Calculated properties

crystal & system & theory & remark & defect-induced shift of the O K-edge XANES centroid for the same atom (mean of 28 sites) [eV] & lowest value over 28 sites of the oxygen K-edge X-ray absorption centroid shift, referenced to the same atom without the defect [eV] & shift of the intensity-weighted mean energy of the oxygen K-edge absorption from the same atom's defect-free value, maximum over 28 sites [eV] & 1σ spread in the O K-edge centroid shift across 28 sites [eV] & 6-site average of the K-edge NEXAFS centroid shift for O bonded to 2 In and 1 Zn, with respect to the same atom in the defect-free cell [eV] & O K-edge XANES centre-of-gravity shift relative to the defect-free host at the same atom, averaged over the 17 sites coordinated by 3 In [eV] \\
\hline
amorphous indium-zinc oxide (5:1 In:Zn) & hydroxyl's O at interstitial H (charge +1) & r2SCAN with a full core hole & such values missed their lab check; a learned potential made the glass; some sites include a lasting rearrangement of the glass & 1.03 & 0.57 & 1.42 & 0.22 & 0.93 & 1.05 \\